DFT results

Formula, Symmetry, Theory, Average plasma frequency [eV]
Y4Ni3Ge, Pmm2, "r²SCAN, from the Fermi surface", 2.91
Mn2Co3Al, Cmmm, "r²SCAN, from the Fermi surface", 3.33
Co2ZnSi, P4/mmm, "r²SCAN, from the Fermi surface", 4.19
MnCo5Ga2, I4/mmm, "r²SCAN, from the Fermi surface", 4.91
Fe2Co5, C2/m, "r²SCAN, from the Fermi surface", 7.10
BaRhAl4, Pmma, "r²SCAN, from the Fermi surface", 3.43
LuIrCu, Imma, "r²SCAN, from the Fermi surface", 4.02
LaCu11Al, C2/m, "r²SCAN, from the Fermi surface", 4.27
Fe2Ni5Ga, Cmmm, "r²SCAN, from the Fermi surface", 5.10
MnP-type iridium monosilicide, Pnma, "r²SCAN, from the Fermi surface", 3.83
Mo5Ge3, I4/mcm, "r²SCAN, from the Fermi surface", 3.11
CaCo3Si2, Imma, "r²SCAN, from the Fermi surface", 2.29
ScMnAl4, I4/mmm, "r²SCAN, from the Fermi surface", 3.73
L12 FeNi3, Pm-3m, "r²SCAN, from the Fermi surface", 6.86
Heusler Rh2CuSn, -, "r²SCAN+rVV10, from the Fermi surface", 5.18
FeCo2, I4/mmm, "r²SCAN, from the Fermi surface", 7.21
MnGaAl, Amm2, "r²SCAN, from the Fermi surface", 3.14
YRh2Si2, I4/mmm, "r²SCAN, from the Fermi surface", 4.34
Co2TiGa, Fm-3m, "r²SCAN, from the Fermi surface", 3.80
Rh7Zn, Fm-3m, "r²SCAN, from the Fermi surface", 7.35
HfTa5C6, C2/m, "r²SCAN, from the Fermi surface", 6.74
CeIrSi, P213, "r²SCAN, from the Fermi surface", 1.75
Co2AlSi2, P-3m1, "r²SCAN, from the Fermi surface", 4.50
ZrWSi, Pnma, "r²SCAN, from the Fermi surface", 3.16
Fe2Co3Al, P-3m1, "r²SCAN, from the Fermi surface", 5.54
Mn3Co3Ga2, R3m, "r²SCAN, from the Fermi surface", 3.04
MnAl6, Cmcm, "r²SCAN, from the Fermi surface", 3.07
C15 TmAl2, -, "r²SCAN, from the Fermi surface", 4.00
MnIr2Zn, Fm-3m, "r²SCAN, from the Fermi surface", 4.13
MnAl4, I4/m, "r²SCAN, from the Fermi surface", 3.92
RbCoNiAl9, P-6m2, "r²SCAN, from the Fermi surface", 3.32
Zr4GaN2, Cmcm, "r²SCAN, from the Fermi surface", 3.24